compound & space group & case & method & remark & result \\
\hline
the gas-phase silylation TaCl5 + Si2Cl6 → Ta(SiCl3)Cl4 + SiCl4 & - & - & ωB97X-D3(BJ) & - & Ta-Cl distance (reacting bond in the first reactant) 2.27 Å; Ta-Cl Mayer bond order (reacting bond in the first reactant) 1.22; Hirshfeld charge on the Ta in the first reactant 0.61 e; Si-Si distance (reacting bond in the second reactant) 2.31 Å; Si-Si Mayer bond order (reacting bond in the second reactant) 0.90; Hirshfeld charge on the Si at the reaction site in the second reactant 0.24 e \\
Si3N4 on (001)-oriented Si & - & Si atom (bonded to 1 H at 1.51 Å and 3 Si at 2.33 to 2.37 Å; 1.3 Å into the Si from the interface) in a stack & hybrid DFT (HSE06) & one small model of the interface & intrinsic-atomic-orbital (IAO) charge of Si (ground state) 0.02 e \\
wurtzite GaN & P63mc & Si on N's site, net spin 2 μB at charge +1 and 1 μB at charge 0 & r²SCAN + one-dimensional multiphonon theory with HSE06 coupling & one charge is never the lowest (negative U); the same atoms are lower as another defect; the carrier changes its orbital on the way; from an extrapolated curve; such values missed their lab check badly, and real capture can be far faster & direct multiphonon capture cross-section at 300 K (hole capture at charge 0) 5.7e-15 cm² \\
vanadium disilicide (VSi2) & P6222 & - & PBEsol on rescaled r²SCAN geometries & not checked against measurements & bulk ballistic conductance per area at 300 K (along [1-210]) 0.430 ×10¹⁵ S/m² \\